First-principles data

Task: estimate the revTPSS result for zinc-blende gallium(III) phosphide in #216 ((001) in-plane biaxial strain of +1.6%).
Answer: calculated E$_g$ 1.3 eV
In experiments on unstrained GaP (zincblende, F-43m), the band gap is 2.3 eV (300 K).